Calculated properties

At the DFT-r2SCAN level, LiYbCu2P2 (space group No. 164) shows a phosphorus 3p band centre (filled states only, Fermi level at zero) of -3.48 eV. At the r2SCAN+rVV10 level, La4SiPSe2 (space group No. 10) shows a phosphorus 3p band centre (filled states only, Fermi level at zero) of -2.44 eV, a Se 4p orbital occupancy per atom of 4.5 and a selenium 4p band centre (filled states only, Fermi level at zero) of -3.93 eV. According to r2SCAN+rVV10, CrZr3Te8 (space group No. 166) has a tellurium 5p band centre (filled states only, Fermi level at zero) of -2.30 eV. According to DFT-r2SCAN, Hf4Nb2C3S3 (space group No. 15) has a sulfur 3p band centre (filled states only, Fermi level at zero) of -5.65 eV.